Computed values

Task: estimate the hybrid DFT (HSE06) result for Sb2N2S3F12 [C2].
Answer: theoretical band gap 3.9 eV

Task: estimate the r2SCAN+rVV10 result for As₃Au₅Ge₂ [I4/mmm].
Answer: formation energy from the elements 0.1 eV per atom

Task: estimate the DFT (r2SCAN) result for B₃₉Be₃La₇ [R3].
Answer: magnetic moment 0.0 μ_B/atom

Task: estimate the DFT (r2SCAN) result for the (111) Al₂B₂Fe₃ surface [Cmmm].
Answer: specific surface energy 1.9 J/m2

Task: estimate the DFT (r2SCAN) result for B₄CSc₃ [Cm].
Answer: V/N 11 Å³ per atom

Task: estimate the r2SCAN+rVV10 result for Bi₂Po₂Te [Pnma].
Answer: mass per unit volume 8.71 g cm⁻³, E_hull (compound itself excluded from the hull) 71 meV atom⁻¹ and cohesive energy Ec 2.64 eV per atom

Task: estimate the DFT (r2SCAN) result for MoO₆YZn₂ [P1].
Answer: theoretical band gap 0.0 eV

Q: What does DFT (r2SCAN) give for MnO₂Ru₃Zr₈ [R3̄m]?
A: The mass per unit volume is 7.85 g cm⁻³, the E_hull (compound itself excluded from the hull) is 53 meV atom⁻¹, the cohesive energy Ec is 6.37 eV per atom and the density of states at the Fermi level is 0.52 per eV per atom.

Q: What does r2SCAN+U give for NbNiO₅Y [C2/c]?
A: The V/N is 12 Å³ per atom.

Task: estimate the DFT (r2SCAN) result for CaFeMgTe₃ [P1̄].
Answer: magnetic moment 0.0 μ_B/atom

Q: What does r2SCAN+rVV10 give for CoMg₂Se₃ [Cmc2₁]?
A: The mass per unit volume is 3.89 g cm⁻³, the E_hull (compound itself excluded from the hull) is 59 meV atom⁻¹ and the cohesive energy Ec is 3.81 eV per atom.

Q: What does r2SCAN+U give for vanadium dioxide [Pmn2₁]?
A: The mass per unit volume is 4.65 g cm⁻³.
Measurements on VO2 (P21/c) find a density of 4.65 g/cm³.

Q: What does DFT (r2SCAN) give for BRhSc [P6̄2m]?
A: The V/N is 13 Å³ per atom.

Q: What does DFT (r2SCAN) give for WSi [Pnma]?
A: The formation energy from the elements is -0.1 eV per atom.

Task: estimate the DFT (r2SCAN) result for ZnTe [Pnma].
Answer: magnetic moment 0.0 μ_B/atom

Q: What does DFT (r2SCAN) give for the (110) AlFeMn₂Ti₂ surface [Cmcm]?
A: The electron work function is 4.2 eV.